compound, symmetry, system, theory, result
trigonal Ti2In2N, "P-3m1, trigonal", -, r2SCAN+rVV10, density 6.97 g/cm³; energy above competing phases 123 meV/atom; cohesive energy 4.87 eV/atom; states at Fermi level 0.85 per eV per atom
orthorhombic RbTlSe3, "Cmc21, orthorhombic", -, r2SCANh, net magnetic moment 0.0 μB/atom
trigonal Hf2(CN2)N2, "P-3m1, trigonal", -, G0W0@r2SCAN, computed band gap by G0W0 3.76 eV
Zr7Se, Fm-3m, -, r2SCAN meta-GGA, volume 22 Å³/atom
Ba2BeN2, I4/mmm, -, r2SCAN meta-GGA, volume 20 Å³/atom
rhombohedral Sr6CaSn(BO3)6, "R-3, rhombohedral", Cl(i), "r2SCAN, against HSE06's band edges", "defect's acceptor level, above the valence-band top 2.15 eV; defect's deepest level, from the nearer band edge 2.15 eV"
Zn2PtO4, Imma, -, r2SCAN meta-GGA, computed band gap 1.0 eV
rhombohedral ZnAlAsTe, "R3m, rhombohedral", (11-20) surface plane, r2SCAN+rVV10, surface energy 0.6 J/m2
rhombohedral Hf2Mn3Ni, "R-3m, rhombohedral", (11-20) surface plane, r2SCAN meta-GGA, surface energy 2.1 J/m2
orthorhombic YMg10Ag2, "Fmmm, orthorhombic", (111) surface plane, r2SCAN meta-GGA, surface energy 0.9 J/m2
Mg14AlBi, P-6m2, (10-10) surface, r2SCAN meta-GGA, surface energy 0.6 J/m2
CdSb2, I4122, (211) surface, r2SCAN+rVV10, surface energy 0.5 J/m2